Calculated properties

compound & symmetry & system & theory & remark & result \\
\hline
amorphous In-Ga-Zn oxide (In:Ga:Zn = 3:1:1) & - & Zn atom (bonded to 5 O; to 4 O without the defect; 3.72 Å from the defect) at an O vacancy holding one H (charge +1; as H on metal; the missing O was bonded to 2 In and 1 Zn; nearest metals In at 1.8 Å, Zn at 1.9 Å, In at 2.1 Å, In at 3.3 Å and Zn at 3.4 Å) & r²SCAN & such values missed their lab check; a learned potential made the glass; includes a lasting rearrangement of the glass & ⁶⁷Zn C_Q -17.0 MHz; η (EFG) 0.86 \\
gas-phase reaction Sr(Me-amd)2 + H2O → Sr(OH)(Me-amd) + HMe-amd & - & Me-amd: N,N'-dimethylacetamidinato & ωB97M-V//PBE0-D3(BJ) & not checked against measurements & 298 K reaction enthalpy 32.0 kJ mol⁻¹; reaction free energy at 298 K and 1 bar 18 kJ mol⁻¹; reaction free energy at 500 K and 1 bar 7 kJ mol⁻¹; reaction free energy at 700 K and 1 bar -4 kJ mol⁻¹ \\
methylated amorphous SiO2 (a model of SiOCH), with 2.8 Si-CH3 and 1.4 OH per nm², carrying the product of O-H* + Ru(tmm)(CO)3 → O-Ru(CO)3(tmm·H)* & - & H2 adsorbed, supercell area of 1.45 nm² & ωB97M-V//r²SCAN+rVV10 & not checked against measurements; one patch of a glass that a learned potential made; the precursor's own reaction is doubtful; the slab may have a lower form & molecular ΔE_ads (negative for binding) -0.08 eV \\
amorphous Ga-Zn mixed oxide with a molar Ga-to-Zn ratio of 1:1 & - & Ga atom (bonded to 4 O; 3.56 Å from the defect) at interstitial H (charge -1; as H on metal; nearest metals Ga at 1.6 Å, Ga at 2.2 Å, Ga at 3.0 Å, Zn at 3.1 Å and Zn at 3.3 Å) & HSE06 on r²SCAN geometries & such values missed their lab check; a learned potential made the glass; usually not the lowest form at this charge & ⁷¹Ga quadrupolar coupling constant C_Q 13.3 MHz \\
diamond cubic Si & Fd-3m & complex formed by substitutional Sn and a N interstitial, charge state 0, total spin 1/2, point group approx. Cs & HSE06 & sensitive to the k-mesh & total spin population on the N atoms 0.01 electrons; total spin population on the Si atoms 0.95 electrons; total spin population on the Sn atoms 0.04 electrons \\
missing oxygen atom in amorphous In-Ga-Zn oxide with In, Ga and Zn in the atomic ratio 2:1:3 & - & - & HSE06 & a learned potential made the glass; not checked against measurements; the RPA puts such levels lower in energy; some of its traps are shallow in r2SCAN, and may ionise in a larger cell & sample-to-sample standard deviation of the ε(+2/0) charge transition level, each charge state at its most stable site 0.17 eV \\
rhombohedral ZnInGaO₄ & R3m & P at the Zn position, ordered cell, defect charge +3, defect density 1e20 cm⁻³, scattering by free carriers not included & r²SCAN + T-matrix and Boltzmann transport & this method missed its lab check on dopants that give free carriers; the defect's scattering is probably a little low; the real, disordered material conducts heat much less well & lattice thermal conductivity perpendicular to the c axis at 300 K 18.1 W/m-K; phonon thermal conductivity parallel to the c-axis at T = 300 K 13.6 W/m-K \\
interstitial H at the metastable form of the coincidence interface of RuAl(110) with O-terminated α-quartz SiO2(0001) & - & A = 1.26 nm² per solute, coincidence lattice of 10:6 surface meshes, azimuthal rotation 0°, SiO₂ strained by 1.1% and -1% & PBEsol & the same calculation in r2SCAN missed its lab check; an idealized interface, with no sites tried inside the SiO2; the partner has distorted; the clean interface may be only metastable; the interface was relaxed in a higher electronic state; the conductor would break within itself first; the fracture surfaces are metastable; the bare oxygen-rich face may have a lower form & Rice-Wang embrittlement energy per solute atom, signed negative for embrittlers and positive for cohesion enhancers, solute ending up on the RuAl fracture surface 0.09 eV \\
the gas-phase reaction TaF3 → TaF2 + F & - & - & a collision-limit estimate on ωB97M(2)//PBE0-D3(BJ) & not checked against measurements; a ground state's spin is unsure & upper bound on log10(k∞/s⁻¹) at 200 °C -51.9; upper bound on log10(k∞/s⁻¹) at 300 °C -39.8; upper bound on log10(k∞/s⁻¹) at 400 °C -31.4 \\
gaseous AlCl3(PH3)⁻ & - & doublet, anion of: trichloro(phosphine)aluminium & ωB97X-D3(BJ) & - & ∠(Cl–Al–P)_max 117 ° \\
gaseous C2F5⁺ & - & singlet, cation of: pentafluoroethyl radical & ωB97X-D3(BJ) & - & smallest carbon-fluorine bond distance 1.236 angstrom; largest bond distance r(C–F) 1.315 angstrom; r(C-C) 1.594 angstrom \\
reaction Rh(hfac)(CO)2* → Rh(hfac)(CO)* + CO* on Rh(111) & - & hfac: hexafluoroacetylacetonate & r²SCAN+rVV10//rev-vdW-DF2 & the same calculation in rev-vdW-DF2 missed its lab check; the slab's lower magnetic state isn't used & energy barrier for the surface reaction from the adsorbed initial state 0.44 eV; transition-state energy referenced to the vapour-phase reactant -3.82 eV \\
gaseous GeCl3(acac) & - & name: (acetylacetonato)trichlorogermane & PBE0-D3(BJ)//ωB97X-D3(BJ) & not checked against measurements & vertical ionization potential 9.46 eV; adiabatic ionization energy (rearranged cation) 8.87 eV; vertical electron affinity (VEA) 0.96 eV; AEA 1.52 eV; VDE (anion) 1.99 eV \\
bare Cu(111) & - & reaction [C4H10O3P]* + Ru(tmm)(CO)3 → [C4H10O3P]Ru(tmm)(CO)2* + CO (Ru(tmm)(CO)3 = tricarbonyl(trimethylenemethane)ruthenium) at a full inhibitor layer of butylphosphonic acid (bound by BuPO3H2 → PC4H10O3* + ½ H2; 5.4 per nm²), less one molecule per cell,, 1.48 nm² cell, gas at 10 Pa & transition-state theory on r²SCAN+rVV10 & not checked against measurements; from a constrained structure, not a true saddle; the products lie above the transition state; the reference layer relaxed to a lower form; the top may be a constrained point on the way into the layer; with estimated vibrations & log10 of the net rate per site in s⁻¹ at 150 °C, for this reaction in the absence of competing ones -35.5; log10 of the net rate per site in s⁻¹ at 250 °C, for this reaction in the absence of competing ones -28.6; log10 of the net rate per site in s⁻¹ at 350 °C, for this reaction in the absence of competing ones -24.0 \\
SiH₄ adsorbed on the clean α-Al₂O₃(0001) surface & - & molecular adsorption, coverage 0.73 nm⁻² & ωB97M-V//r²SCAN+rVV10 & not checked against measurements; at best metastable, as a reacted form is lower in r2SCAN+rVV10 & adsorption energy, defined as E(adsorbate/surface) − E(surface) − E(free adsorbate) -0.53 eV \\
TiAlN2 & I41/amd & O migration by the interstitial mechanism, at rest O takes a site of N and pushes that atom out & RPBE on rescaled r²SCAN geometries & not checked against measurements & classical energy barrier to three-dimensional migration (no ZPE) 2.38 eV; migration energy Em for three-dimensional diffusion including r2SCAN ZPE 2.39 eV \\
hydroxylated (001) surface of monoclinic HfO₂ with 7.6 bridging OH groups per nm² & - & surface O atom (bonded to H and 2 Hf, and to Hf of the adsorbate; 0.1 Å above the adsorbate-free surface's top heavy atom) beside the adsorbed product of the step O-H* + Hf(NMe2)4 → O-Hf(NMe2)3* + HNMe2, adsorbed at an areal density of 0.95/nm² & r²SCAN on r²SCAN+rVV10 geometries & the product may have lower forms & ground-state partial charge on O from Bader analysis -1.35 e; Q_Bader of O (final state, incl. core-hole charge) -0.87 e \\
one Ti atom replacing one Al atom 4.7 Å under the Al-terminated (001) face of theta-phase CuAl₂ & - & - & RPBE on rescaled rev-vdW-DF2 geometries & the same calculation in rev-vdW-DF2 missed its lab check on pure metals & substitution energy of Ti for Al relative to bulk Ti and bulk Al -0.28 eV \\
aqueous [GeF(OH)5]²⁻ & - & octahedral, singlet & B3LYP-D4/C-PCM with no outer waters & - & bond distance between Ge and F 1.899 angstrom; length of the shortest Ge–OH bond 1.898 angstrom; maximum Ge–OH bond distance 1.920 angstrom \\
single Ca atom on freestanding pristine monolayer 1H-NbS₂ & - & saddle-point geometry for through-sheet diffusion & rev-vdW-DF2 & - & atom–sheet distance, measured from the sheet's mid-plane 0.31 angstrom; Bader charge of Ca 1.33 e; Hirshfeld spin moment of Ca 0.00 μ_B; total spin moment M_tot 0 μ_B; nearest-neighbor Ca–S distance 2.58 angstrom; nearest-neighbor Ca–Nb distance 3.13 angstrom \\
cubic SiC & F-43m & phosphorus at a substitutional silicon site at the extrinsic stacking fault on the (111) plane, charge state +1 & r²SCAN & not checked against measurements & dopant segregation energy at the site closest to the fault plane, taken from the side of the polar fault with the lower dopant energy, negative values meaning segregation is favored 0.156 eV; dopant segregation energy at the most favorable site near the fault, taken from the side of the polar fault with the lower dopant energy, negative values meaning segregation is favored 0.026 eV \\
the reaction Ta(N(CH3)2)5(g) + 49/2 SiH2Cl2(g) → TaSi2(s) + 4 SiHCl3(g) + 37/2 SiCl2(g) + 10 H2(g) + 10 CH4(g) + 5 NH3(g) & - & - & rev-vdW-DF2 & this method missed its lab check, putting depositions too far uphill & E_elec(products) − E_elec(reactants) 15.31 eV; ΔG at 200 °C with each gas at 1 bar 0.29 eV; ΔG at 300 °C with each gas at 1 bar -2.79 eV; ΔG at 400 °C with each gas at 1 bar -5.86 eV \\
bare Ru(0001) slab & - & reaction Ru(EtCp)2 → C14H17Ru* + H* (by C-H scission; Ru(EtCp)2 = bis(ethylcyclopentadienyl)ruthenium) at a full inhibitor layer of methanesulfonic acid (bound by MeSO3H → CH3SO3* + ½ H2; 5.7 per nm²), supercell area of 1.57 nm² & r²SCAN+rVV10 & an inhibitor lifts off the surface, over an unknown barrier; includes a rearrangement of the surface; the inhibitors move aside, over an unknown barrier & dTS(C–H), reacting atoms 1.65 angstrom; dTS(H–Ru), reacting atoms 3.38 angstrom; dTS(C–Ru), reacting atoms 2.25 angstrom \\
beta-Ga2O3 & C2/m & C on O's site next to C on O's site, in its lowest form at each charge & DD-r²SCAN & the supercell may bias an open shell's anisotropy; not checked against measurements & P_min (q = +1, EF at VBM), lowest principal value of the elastic dipole tensor Pij (P > 0 for expansion) 0.3 eV; intermediate principal component of the defect elastic dipole in charge state +1, Fermi energy at the valence-band maximum, positive for a defect that expands the host 12.2 eV; highest principal component of the elastic dipole tensor, P_max (charge state +1, Fermi level at the valence band maximum, positive for expansion of the host) 15.8 eV \\